First-principles data

PtCoAl in C2/m was studied in TM, where its average DOS within approximately ±0.2 eV of the Fermi level equals 0.535 states/eV per atom, its spin polarisation in the vicinity of the Fermi level equals -42.31 % and its largest local spin magnetic moment μ_spin equals 1.528 μB. ε-Ti2N in P42/mnm (-1.5% uniaxial strain along [001]) was studied in r2SCAN, where its average DOS within approximately ±0.2 eV of the Fermi level equals 0.447 states/eV per atom, its E_strain equals 3.789 meV per atom and its σ (uniaxial, tension positive) equals -6.657 GPa. cubic Mo7W in Fm-3m, no. 225 was studied in HSE06, where its average DOS within approximately ±0.2 eV of the Fermi level equals 1.038 states/eV per atom. Within PBEsol, tetragonal ZnRu5Hf4 in P4/mmm, no. 123 (5 GPa) is found to have an average DOS within approximately ±0.2 eV of the Fermi level of 0.351 states/eV per atom. tetragonal PbSn3Ag4Ba2 in P-4m2, no. 115 was studied in LDA, where its average DOS within approximately ±0.2 eV of the Fermi level equals 0.517 states/eV per atom. Within LDA, PuNi5 in P6/mmm (+0.5% biaxial strain in the (0001) plane) is found to have an average DOS within approximately ±0.2 eV of the Fermi level of 2.396 states/eV per atom, a spin polarisation in the vicinity of the Fermi level of 79.40 %, a largest local spin magnetic moment μ_spin of 4.343 μB, an E_strain of 0.699 meV per atom and an average in-plane stress (tensile positive) of 1.706 GPa. TiIrNi2Ge2 in P4mm was studied in WC, where its average DOS within approximately ±0.2 eV of the Fermi level equals 1.056 states/eV per atom. orthorhombic Sn4GaMg3 in Pmmm, no. 47 (-1% (001) biaxial strain) was studied in PBEsol, where its average DOS within approximately ±0.2 eV of the Fermi level equals 0.434 states/eV per atom, its E_strain equals 1.548 meV per atom and its average in-plane stress (tensile positive) equals -0.756 GPa. Within optB88-vdW, monoclinic V2Nb2B3 in C2/m, no. 12 is found to have an average DOS within approximately ±0.2 eV of the Fermi level of 0.470 states/eV per atom. Within PBEsol, tetragonal In4AuPd in P4/mmm, no. 123 is found to have an average DOS within approximately ±0.2 eV of the Fermi level of 0.330 states/eV per atom. Within r2SCAN+rVV10, tetragonal La in I4/mmm, no. 139 is found to have an average DOS within approximately ±0.2 eV of the Fermi level of 1.990 states/eV per atom and an average v_F of 3.910 10⁵ m/s. Within MS-B86bl, rhombohedral SbB4P5 in R3m, no. 160 is found to have an average DOS within approximately ±0.2 eV of the Fermi level of 0.094 states/eV per atom. Within LDA, rhombohedral Mn2S3 in R-3c, no. 167 is found to have an average DOS within approximately ±0.2 eV of the Fermi level of 0.689 states/eV per atom and a largest local spin magnetic moment μ_spin of 1.888 μB. Within LDA, orthorhombic CuSrO2 in Cmcm, no. 63 is found to have an average DOS within approximately ±0.2 eV of the Fermi level of 0.170 states/eV per atom. trigonal Ga2InN2Sb in P3m1, no. 156 (fixed InAl2N2Sb cell) was studied in r2SCAN, where its average DOS within approximately ±0.2 eV of the Fermi level equals 0.171 states/eV per atom. cubic HfY3O in Pm-3m, no. 221 was studied in PBEsol, where its average DOS within approximately ±0.2 eV of the Fermi level equals 1.139 states/eV per atom, its polycrystalline shear modulus in the Voigt-Reuss-Hill approximation equals 39.19 GPa, its VRH-averaged elastic modulus E equals 101.7 GPa, its elastic stiffness c11 equals 111.4 GPa, its elastic stiffness c12 equals 69.87 GPa and its elastic stiffness c44 equals 59.91 GPa. Within rSCAN, NiAl2 in C2/m is found to have an average DOS within approximately ±0.2 eV of the Fermi level of 0.376 states/eV per atom. tetragonal Pd5MnAl4 in P4/mmm, no. 123 was studied in MS-B86bl (remark: not the ground state; doubtful), where its average DOS within approximately ±0.2 eV of the Fermi level equals 0.376 states/eV per atom. Within WC, orthorhombic Cu4Au5Pd in Cmmm, no. 65 is found to have an average DOS within approximately ±0.2 eV of the Fermi level of 0.281 states/eV per atom. Within SCAN, tetragonal GaPtLaN in P4/nmm, no. 129 (uniaxial strain ε = +2.4% along [100]) is found to have an average DOS within approximately ±0.2 eV of the Fermi level of 0.303 states/eV per atom. GeSe in P63/mmc was studied in rMS-RPBEl, where its average DOS within approximately ±0.2 eV of the Fermi level equals 0.142 states/eV per atom. Within rev-vdW-DF2, trigonal Zr3S2Se2Te2 in P-3m1, no. 164 (-1% (0001) biaxial strain) is found to have an average DOS within approximately ±0.2 eV of the Fermi level of 0.254 states/eV per atom, an E_strain of 2.188 meV per atom and an average in-plane stress (tensile positive) of -1.219 GPa. Y3Ni2MnAl3 in P-62m was studied in vdW-DF-cx, where its average DOS within approximately ±0.2 eV of the Fermi level equals 0.751 states/eV per atom, its spin polarisation in the vicinity of the Fermi level equals 11.50 % and its largest local spin magnetic moment μ_spin equals 2.501 μB. Within PBEsol, Sc2Ru3Co in R-3m (+2% uniaxial strain along [0001]) is found to have an average DOS within approximately ±0.2 eV of the Fermi level of 0.931 states/eV per atom, a spin polarisation in the vicinity of the Fermi level of -22.13 %, a largest local spin magnetic moment μ_spin of 0.453 μB, a magnetocrystalline anisotropy per atom (positive favours an easy axis over an easy plane) of 0.024 meV per atom, an E_MCA/V (easy axis positive) of 0.248 MJ/m³ and a local orbital moment on the most magnetic species of 0.054 μB. Within OFR2, theta-CuAl2 (uniaxial strain ε = -2.25% along [100]) is found to have an average DOS within approximately ±0.2 eV of the Fermi level of 0.336 states/eV per atom. tetragonal Cr7Ta in I4/mmm, no. 139 (6 GPa) was studied in PBEsol, where its average DOS within approximately ±0.2 eV of the Fermi level equals 0.620 states/eV per atom, its polycrystalline shear modulus in the Voigt-Reuss-Hill approximation equals 119.8 GPa, its VRH-averaged elastic modulus E equals 315.7 GPa, its elastic stiffness c11 equals 436.7 GPa, its elastic stiffness c12 equals 256.4 GPa and its elastic stiffness c13 equals 176.2 GPa. rhombohedral Ga4NAs2Bi in R3m, no. 160 was studied in PBEsol, where its average DOS within approximately ±0.2 eV of the Fermi level equals 0.170 states/eV per atom. Within vdW-DF, tetragonal GaSnPd5 in P4/mmm, no. 123 is found to have an average DOS within approximately ±0.2 eV of the Fermi level of 0.299 states/eV per atom. orthorhombic Ge2Si2C in Imm2, no. 44 was studied in r2SCAN+rVV10, where its average DOS within approximately ±0.2 eV of the Fermi level equals 0.071 states/eV per atom. rhombohedral Ga2Hf2C in R-3m, no. 166 was studied in r2SCAN, where its average DOS within approximately ±0.2 eV of the Fermi level equals 0.376 states/eV per atom. Within PBEsol, Ca2PdAu3In2 in P3m1 (+1% biaxial strain in the (0001) plane) is found to have an average DOS within approximately ±0.2 eV of the Fermi level of 0.473 states/eV per atom, an E_strain of 2.152 meV per atom and an average in-plane stress (tensile positive) of 1.562 GPa. Within AM05, orthorhombic ZrHfSc6 in Pmm2, no. 25 is found to have an average DOS within approximately ±0.2 eV of the Fermi level of 1.743 states/eV per atom.